Within DFT-r2SCAN, an O atom (bonded to 3 In; 3.34 Å from the defect) at interstitial H (charge +1; as a hydroxyl; nearest metals Ga at 2.5 Å, In at 2.7 Å, In at 2.8 Å, Ga at 3.1 Å and In at 3.1 Å) in amorphous InGaZnO₄ (remark: such values missed their lab check; a learned potential made the glass) is found to have a ¹⁷O quadrupolar coupling constant C_Q of 4.86 MHz and an EFG asymmetry parameter η of 0.39.